Q: What does HSE06 + SOC give for tetragonal AgSrTeF (P4/nmm, No. 129)?
A: The undoped a-axis Seebeck coefficient at 900 K is -319 μV/K and the intrinsic c-axis thermopower at 900 K is -1218 μV/K.

Q: What does r2SCAN meta-GGA give for the 197Au Mössbauer effect in trigonal Zn3Au2 (P-3m1, No. 164)?
A: The ΔEQ(Au) is -0.78 mm/s, the gold electric field gradient (Vzz) is -7.33 ×10²¹ V/m² and the ηQ(Au) is 0.00.

Task: estimate the r2SCAN meta-GGA result for trigonal AuBa6As (P-31c, No. 163).
Answer: unsigned quadrupole coupling constant (QCC) of Au 24.9 MHz, maximum gold nuclear quadrupole resonance (NQR) frequency 12.5 MHz, arsenic electric field gradient (Vzz) -1.71 ×10²¹ V/m², unsigned quadrupole coupling constant (QCC) of As 12.9 MHz and maximum arsenic nuclear quadrupole resonance (NQR) frequency 6.45 MHz

Task: estimate the r²SCAN + SOC result for Ti2FeNi9 (P4/mmm).
Answer: magnetocrystalline anisotropy K -0.060 MJ/m³ and magnetocrystalline energy -0.025 meV per magnetic atom

Q: What does r²SCAN+rVV10 with HSE06 band edges give for Cmcm FeAl6(001) on R-3m GeSb2Te4(0001) (remark: this method failed a lab check: a barrier's change between two metals on one substrate)?
A: The electron injection barrier is 0.15 eV and the hole injection barrier is -0.02 eV.

Task: estimate the r²SCAN+rVV10 result for the 193Ir Mössbauer effect in trigonal IrPbRbBr6 (P-31c, No. 163).
Answer: ΔEQ(Ir) 0.27 mm/s, iridium electric field gradient (Vzz) 1.74 ×10²¹ V/m² and ηQ(Ir) 0.00

Task: estimate the r2SCAN meta-GGA result for the 193Ir Mössbauer spectrum of UIr2 (Fd-3m).
Answer: ΔEQ(Ir) -3.37 mm/s, iridium electric field gradient (Vzz) -21.9 ×10²¹ V/m² and ηQ(Ir) 0.00

Task: estimate the r2SCAN meta-GGA result for monoclinic AuNb2Ta8 (C2/m, No. 12).
Answer: gold electric field gradient (Vzz) 24.2 ×10²¹ V/m² and ηQ(Au) 0.16

Q: What does r²SCAN with HSE06 band edges give for silicon replacing vanadium (Si_{V}) in monoclinic VMgBiO5 (P21/c, No. 14) (at the defect's most favorable μ limit) (remark: further charges may be stable)?
A: The defect formation energy at the valence band maximum (q = 0) is 1.51 eV and the defect formation energy at the valence band maximum (q = -1) is 2.69 eV.

Q: What does r2SCAN meta-GGA give for rhombohedral Ir3La2Ge (R-3m, No. 166)?
A: The iridium electric field gradient (Vzz) is 18.9 ×10²¹ V/m² and the ηQ(Ir) is 0.71.

Task: estimate the r2SCAN meta-GGA result for monoclinic RuNiBi2O6 (P21/c, No. 14).
Answer: Curie-Weiss temperature θCW -152 K

Task: estimate the r2SCAN meta-GGA result for the 197Au Mössbauer spectrum of YAu4Al3 (P4/mmm).
Answer: ΔEQ(Au) -0.93 mm/s, gold electric field gradient (Vzz) -8.64 ×10²¹ V/m² and ηQ(Au) 0.32

Task: estimate the r²SCAN + SOC result for trigonal Fe2CdI2Br6 (P-3, No. 147).
Answer: orbital contribution to the Fe magnetic moment with spins oriented along the c axis 0.005 μ_B, orbital contribution to the I magnetic moment with spins oriented along the c axis 0.062 μ_B, orbital contribution to the Br magnetic moment with spins oriented along the c axis 0.011 μ_B, orbital moment of I for a-axis magnetisation 0.051 μ_B and orbital moment of Br for a-axis magnetisation 0.009 μ_B

Task: estimate the r²SCAN+rVV10 with HSE06 band edges result for the monoclinic Bi2Se3O10(110)/cubic ThO2(111) interface (remark: this method missed its lab check).
Answer: CBO (Bi2Se3O10 relative to ThO2) -1.93 eV

Q: What does r²SCAN with HSE06 band edges give for potassium replacing barium (KBa) in tetragonal Ag2SrBaTe2F2 (P4mm, No. 99) (at the defect's most favorable μ limit)?
A: The defect formation energy at mid-gap is -0.37 eV.

Q: What does r2SCAN meta-GGA give for SrNiIrAs2 (I-4m2)?
A: The arsenic electric field gradient (Vzz) is 0.94 ×10²¹ V/m².